DFT results

When Lu replacing Hf complexed with Ta replacing Hf in monoclinic hafnia (P2<sub>1</sub>/c) (charge +1, spin 1/2, about C1 symmetry, nucleus: O with 3 Hf at 2.06 to 2.16 Å, 2.65 Å from the atom with the most spin) is calculated with r2SCAN on HSE06 geometries (remark: the sign means little, as η is near 1), the ¹⁷O quadrupole coupling constant is -1.29 MHz.